First-principles data

Calculations on the reaction N-H* + Mn(iPr-amd)2 → N-Mn(iPr-amd)* + HiPr-amd (first ligand exchange; iPr-amd = N,N'-diisopropylacetamidinato) on β-Si₃N₄(0001), surface coverage 6.0 NH₂ nm⁻² and 6.0 NH nm⁻² (in-plane supercell area 1.50 nm²) with r2SCAN+rVV10 yield a ZPE(TS) − ZPE(adsorbed state) of -0.13 eV, a ΔE_ZPE of the TS with respect to the separated reactants of -0.12 eV, a ZPE correction to the adsorption energy of the unreacted adsorbed state of 0.01 eV and a zero-point vibrational contribution to the energy of reaction, from isolated reactants to isolated products of 0.02 eV.

With DD-PBE0 on HSE06 geometries, we obtain for a nearest-neighbor Ca(Ga)–N(O) pair in β-gallium sesquioxide (C2/m) (spin-1/2 center with net charge +3 and roughly C1 symmetry, on the oxygen site surrounded by 3 Ga at 1.91 Å on average and the gallium site surrounded by 6 O at 2.00 Å on average) a total spin population on the Ca atoms of 0.00 electrons, a total spin population on the Ga atoms of 0.03 electrons, a total spin population on the N atoms of 0.65 electrons and a total spin population on the O atoms of 0.32 electrons.

With HSE06, we obtain for a Rh(Si) center in 4H-carborundum (4H polytype, charge -2, spin 3/2, on the hexagonal site of Si, about C3v symmetry, nucleus: Rh with 4 C at 2.07 to 2.09 Å, part of the defect and with the most spin) (remark: transition-metal guests' couplings missed their lab check; the orbital term is left out, and may be large) a ¹⁰³Rh isotropic hyperfine coupling constant A_iso of 21.1 MHz and an anisotropic ¹⁰³Rh hyperfine constant b (A∥ = a + 2b) of 0.50 MHz.

Calculations on GaSb (F-43m) (in tension along [100], other stresses relaxed) with r²SCAN (remark: not checked against measurements) yield an engineering tensile strain at peak stress of 27.5 %.

Calculations on an O atom (bonded to 2 Ga and 1 Zn at 1.85 to 1.94 Å) in amorphous Ga-Zn oxide (Ga:Zn = 5:1) (defect-free, quenched sample 5) with HSE06 on r2SCAN geometries (remark: such values missed their lab check; a learned potential made the glass) yield a nuclear quadrupole coupling constant C_Q of ¹⁷O of 6.79 MHz.

With r²SCAN, we obtain for Zn on Al's site next to a vacancy of Al in wurtzite AlN (P63mc) (net spin 2 μB at charge 0 and 3 μB at charge -1) (remark: the spin is unsure; may be a broken-symmetry spin state; such barriers missed their lab check, and real ones can be far lower) a classical barrier to hole trapping by the defect in charge state -1, from configuration-coordinate curves of 0.16 eV and a Marcus hole-capture barrier, q = -1 of 0.14 eV.

Calculations on an O dangling bond backed by one Si near the amorphous SiO₂/monolayer MoS₂ interface (1.1 Å into the amorphous SiO2 from interface 2, total charge 0, reaction: O-H + H′2 → O-H′ + HH′) with RPBE + transition-state theory with a kT/h prefactor (remark: one path at one site in one model; the same calculation in HSE06 missed its lab check) yield a log₁₀ of the forward reaction rate (s⁻¹) including zero-point energy at 125 °C of -25.4, a log₁₀ of the forward reaction rate (s⁻¹) including zero-point energy at 400 °C of -9.5, a log10(k_rev/s⁻¹) with zero-point energy correction at 125 °C of -24.7 and a log10(k_rev/s⁻¹) with zero-point energy correction at 400 °C of -9.1.

With r2SCAN+rVV10, we obtain for Os_1 on Pt(100) (remark: this method missed its lab check on barriers; the adatom is metastable, as it's lower once it enters or rearranges the surface) a hopping diffusion barrier E_hop along the lowest-barrier direction of 1.611 eV and an exchange diffusion barrier with a surface atom of 0.181 eV.

Calculations on a Crᵢ center in luzonite-type AlGa₃As₄ (atomically ordered alloy, each species in equilibrium with its pure elemental phase) with rev-vdW-DF2 with HSE06 band edges (remark: a lower state may be missing; not checked against measurements) yield a formation energy with the Fermi level at midgap of 2.41 eV and a stable charge state q at midgap EF of 1 e.

With RPBE ΔSCF on r2SCAN+rVV10 geometries, we obtain for a Nb atom (in Cl3Nb; bonded to 3 Cl, and to 4 Si and 3 Co of the surface) of reacted NbCl5 (split into Cl3Nb (on Co and Si) and 2 × Cl (on Si)) on (111)-oriented CoSi₂ with a bare surface ending in the atomic planes Si, Co, Si (surface coverage 0.91 nm⁻²) (remark: its lab check passed, but had no case like this; its calibration, in a metal, may not carry over; other products may be lower; less sure for a transition metal in a compound) a Nb 3d5/2 binding energy (referenced to the Fermi level, calibrated to one measured line) of 203.68 eV.

Calculations on magnesium- and tin-codoped wurtzite GaN, with 16.7% and 16.7% of cation sites occupied, respectively (cell and ions relaxed to zero stress, single Ga₃₂Mg₈Sn₈N₄₈ SQS cell) with r2SCAN+rVV10 yield a crystal volume per cation-sublattice site of 24.24 Å³, a c-to-a ratio of 1.617 and a mean internal coordinate u of 0.3786.

Calculations on the gas-phase ligand exchange HfF4 + Ga(CH3)3 → Hf(CH3)F3 + Ga(CH3)2F with collision-limit rate theory on PW6B95-D3(BJ)//ωB97X-D3(BJ) (remark: not checked against measurements; no saddle was found, and the real rate may be far lower) yield a decadic logarithm of an upper limit on the reaction rate constant in cm³ per molecule per second at 100 °C in the high-pressure limit of -19.4, a decadic logarithm of an upper limit on the reaction rate constant in cm³ per molecule per second at 200 °C in the high-pressure limit of -17.0, a decadic logarithm of an upper limit on the reaction rate constant in cm³ per molecule per second at 300 °C in the high-pressure limit of -15.4 and a decadic logarithm of an upper limit on the reaction rate constant in cm³ per molecule per second at 400 °C in the high-pressure limit of -14.3.

Calculations on a Zn atom (bonded to 4 O; 3.84 Å from the defect) at interstitial H (charge -1; as H on metal; nearest metals Zn at 1.7 Å, Zn at 1.7 Å, Zn at 2.6 Å, Ga at 2.7 Å and Zn at 2.7 Å) in a-GaZnO (Ga:Zn = 1:2) with LAK on r2SCAN geometries (remark: such values missed their lab check; a learned potential made the glass; usually not the lowest form at this charge) yield a C_Q (e²qQ/h) of ⁶⁷Zn of 29.8 MHz.

Calculations on the decomposition Al(CH₃)₃Cl* → Al(CH₃)₂Cl* + CH₃* on CuAl(001) in its η2 phase (Al/Cu-terminated, axes b < c < a) with optB88-vdW//rev-vdW-DF2 (remark: the same calculation in rev-vdW-DF2 missed its lab check; further bonds break past the saddle) yield a forward activation barrier from the adsorbed reactant of 0.14 eV.

Calculations on MoF₆* → MoF₅* + F* on Si-terminated tetragonal MoSi₂(112) with 14.5 F/nm² preadsorbed (slab cell with a surface area of 1.24 nm²) with harmonic transition-state theory on optB88-vdW//rev-vdW-DF2 (remark: the same calculation in rev-vdW-DF2 missed its lab check on clean surfaces' barriers; the surface itself rearranges; the layer rearranges into a lower form than its reference; it may split as it lands; the layer has a lower arrangement that the search missed; counts from the reactant's rearranged layer; the top may be too high, as its layer is in a higher form than the reactant's; may include a further rebuilding of the surface; no saddle was found on the path) yield a decadic logarithm of the forward rate coefficient in s⁻¹ at 200 °C of 11.9, a decadic logarithm of the forward rate coefficient in s⁻¹ at 300 °C of 12.1 and a decadic logarithm of the forward rate coefficient in s⁻¹ at 400 °C of 12.3.

With HSE06 on r2SCAN geometries, we obtain for an extra Ge atom in amorphous Ta3N5 (mean over cells' lowest sites) (remark: not checked against measurements; a learned potential made the glass; charge or spin leaves the guest in some cells; a charge between them is left out, as it didn't stay on the guest) a (+4/+2) defect level above the top of the valence band of 1.66 eV.

Calculations on a single Nb adatom at an A step (with a square microfacet) of Os(0001) with PBEsol (remark: the same calculation in r2SCAN+rVV10 missed its lab check on barriers) yield a diffusion barrier for hops on the terrace above the step of 0.554 eV, a hopping activation energy along the base of the step of 1.144 eV, an E_hop for descent over the step (from the upper edge) of 1.069 eV, an ESB for a descending hop (descent transition state relative to terrace transition state) of 0.710 eV, an exchange barrier for interlayer transport down the step, measured from the upper-edge site of 0.934 eV and an EES (exchange), descent saddle relative to terrace saddle of 0.575 eV.

With r²SCAN, we obtain for a Siᵢ center in cubic Zn₃MgSe₄ (P-43m) (ordered alloy) (remark: the guest may have taken a host atom's site) a Bader charge of the Si atom in charge state +4 of 2.12 e.

With rev-vdW-DF2, we obtain for *AlFI → *AlI + *F on NiAl(100) (Al-terminated) (remark: this method missed its lab check) a forward activation barrier from the adsorbed reactant of 0.29 eV.

With DD-RSH-CAM, we obtain for a Pt(Ge) center in cristobalite-like germanium(IV) selenide (I-42d) (remark: a charge may not be stable; a further charge may be stable) a minimum stable charge q_min of -4 e.

With ωB97X-D3(BJ), we obtain for the gas-phase ligand exchange MoO(CH3)2Cl2 + Al(CH3)3 → MoO(CH3)3Cl + Al(CH3)2Cl a Mo-C bond length in the first product (bond formed by the reaction) of 2.11 Å, a Mayer bond order of the new Mo-C bond in the first product of 1.09, a first product's Hirshfeld charge on molybdenum of 0.78 e, a newly formed Al–Cl bond distance in product 2 of 2.11 Å, a Mayer bond order of the new Al-Cl bond in the second product of 1.14 and a charge on the aluminum centre in the second product by Hirshfeld partitioning of 0.58 e.

Calculations on a surface Ti atom (bonded to H and 5 O; 0.7 Å below the adsorbate-free surface's top heavy atom) beside the adsorbed product of the step SiH3* → SiH2* + H* (earlier: SiH3(NiPr2) dissociates at its bond to NiPr2) on clean anatase TiO₂(101) (surface coverage 0.86 nm⁻²) with HSE06 ΔSCF on r2SCAN+rVV10 geometries (remark: its lab check passed, but had no case like this; its calibration, in a metal, may not carry over; the product may have lower forms; less sure, as electrons probably drifted into a level that the hole pulls down; less sure for a transition metal in a compound) yield a Ti 2p3/2 core-level binding energy (CLBE, from the surface's pre-adsorption vacuum level, aligned to one measured peak) of 462.79 eV.

Calculations on an ordered monolayer of the thiol C8H18S (R-SH → RS* + ½ H2, R = octyl) on bare Re(0001) (4.36 molecules per nm², 2 per cell) with BEEF-vdW on rev-vdW-DF2 geometries (remark: not checked against measurements) yield a ΔE_rxn per molecule (vs uncoated surface + gas, negative if favourable) of -2.10 eV and a WF of the uncoated surface of 5.23 eV.

Calculations on MgZnO₂ (Pmc2₁) with Nb replacing 3.12% of the Mg atoms, a dopant density of 6.6×10²⁰ cm⁻³ (ordered alloy supercell, periodic charge-neutral doping, pristine r2SCAN lattice constants, SOC not included) with LAK on r2SCAN geometries (remark: not checked against measurements) yield a second-lowest majority-spin Nb d conduction-band level, mean energy above the VBM of 5.09 eV, a lower edge of the second-lowest majority-spin Nb d resonance in the conduction band relative to the valence band maximum of 4.99 eV, an E_top of the second-lowest majority-spin Nb d conduction-band level − E_VBM of 5.27 eV, an occupation of the second-lowest Nb-d state within the conduction band (majority-spin channel) of 0.0 % and a localisation on Nb of the next-to-lowest majority-spin Nb d level in the conduction band of 60 %.

With r2SCAN-D4/SMD//B3LYP-D4 with no outer waters, we obtain for the conversion of aqueous [Pd(C₂H₃O₂)(H₂O)₃]⁺ and C₂H₃O₂⁻ into dissolved [Pd(C₂H₃O₂)₂(H₂O)₂] plus H₂O (ligand, in any protonation state: acetate) (remark: the same calculation in ωB97M-V/SMD missed its lab check; the method's mean absolute error on like measurements is 10.1 log units) a log₁₀ K_bind (25 °C) of 12.5.

Calculations on Si at the Ga site near the cation-terminated In₀.₅Ga₀.₅As(001) interface with Al₂O₃ on top (distance into In₀.₅Ga₀.₅As from interface 1: 3.7 Å (upper cation-terminated (001) face of In₀.₅Ga₀.₅As, Al₂O₃ overlayer)) with r²SCAN (remark: one site in one model; shallow levels aren't counted) yield an equilibrium defect charge state across the full band gap of In₀.₅Ga₀.₅As of 1 e.

With HSE06 on r2SCAN geometries, we obtain for a lattice S atom given an initial recoil energy in tungsten(IV) sulfide (2H, 3-fold W-coordinated, 150 atoms at 0 K, r2SCAN+rVV10 cell, knock-on direction ~3° off [0001], 47° off a bond direction, 0.2 Å miss distance to the S atom 3.1 Å downstream, E_PKA = 35.7 eV, one trajectory) (remark: not checked against measurements; may be off, as a trajectory didn't conserve energy well) a maximum potential energy along the trajectory relative to the perfect crystal of 29.85 eV.

With rev-vdW-DF2 on r2SCAN+rVV10 geometries, we obtain for the reaction Si-Si + H2 → Si-H + H-Si of one molecule with one Si-Si bond in SiOₓ (amorphous, x = 1.75, cell formula Si₄₀O₇₀) (at one 2.33 Å bond picked for a low transition state and as typical, with the attacked Si bonded to 3 O and 1 Si, and the leaving Si to 2 O and 2 Si at angles of 103°, 113° and 114° to the bond) (remark: barely checked against measurements; the glass is a bond-switching model; other bonds change too; probably about 0.2 eV too low, to judge by coupled cluster on molecules) a ΔE‡ (relative to the separated gas molecule and glass) of 2.41 eV and a reaction barrier measured from the molecule's most stable state beside the bond of 2.51 eV.

Calculations on the transfer of one hydrogen atom from (CH₃)₃CNH₂* to the surface, leaving CH₃C(CH₂)(CH₃)NH₂*, on Ru(0001) initially covered with 1.9 Cp rings/nm² (slab cell with a surface area of 1.59 nm²) with rev-vdW-DF2 (remark: this method missed its lab check on clean surfaces' barriers; the clean surface's cell may differ in width) yield a transition-state destabilization relative to the clean surface, both energies referenced to the gas (positive = less stable) of 0.45 eV.

With HSE06+rVV10 on r2SCAN+rVV10 geometries, we obtain for single Zr atom on freestanding pristine monolayer GaSe (adatom binding site, substrate supercell of 64 atoms) an energy of the highest occupied state referenced to the atom-side vacuum level of -6.02 eV and a LUMO energy relative to the vacuum level on the atom's side of -4.03 eV.

Calculations on gaseous GeH2ISiH2I with ωB97X-D3(BJ) yield a magnitude of the dipole moment of 0.61 D.

Calculations on a Ga atom (neighbours O at 1.79, 1.86, 1.87 and 1.89 Å; nearest metal Ga at 2.91 Å) in amorphous oxide with a metal composition of In:Ga:Zn = 4:1:1 (quenched, defect-free, sample ID 6) with r²SCAN (remark: not checked against measurements; a learned potential made the glass) yield a ΔEB(Ga 1s, initial state) with respect to the pristine-film Ga average of 0.14 eV.